Computed values

HSE06 run on monoclinic ZrO2, H_i-H_i, charge +1, spin 1/2, about C1 symmetry, nucleus: Zr with 7 O at 2.13 to 2.25 Å and 1 H at 2.39 Å, with the most spin (remark: hardly checked against measurements for such a metal; this charge is never the stable one; much of the isotropic part may be the PAW potential's error; the isotropic part is numerically unsure by about 3 MHz; the orbital term is left out, and may be large; the isotropic part lacks core polarization) finished: ⁹¹Zr principal hyperfine coupling constant of smallest magnitude = 41.4 MHz, A(⁹¹Zr) principal value (middle in magnitude) = 66.0 MHz, ⁹¹Zr principal hyperfine coupling constant of largest magnitude = 81.7 MHz
HSE06 run on HfZrO4 [#7], F_O-H_i, polar orthorhombic phase, Hf and Zr in alternate (001) planes, charge -1, spin 1/2, on the O site with 1 Hf and 2 Zr at a mean 2.11 Å, about C1 symmetry, nucleus: Zr with 6 O at 2.12 to 2.48 Å, 1 F at 2.15 Å and 1 H at 2.16 Å, with the most spin (remark: hardly checked against measurements for such a metal; this charge is never the stable one; much of the isotropic part may be the PAW potential's error; the isotropic part is numerically unsure by about 3 MHz; the orbital term is left out, and may be large; the isotropic part lacks core polarization) finished: ⁹¹Zr principal hyperfine coupling constant of smallest magnitude = 1.12 MHz, A(⁹¹Zr) principal value (middle in magnitude) = 25.2 MHz, ⁹¹Zr principal hyperfine coupling constant of largest magnitude = 48.0 MHz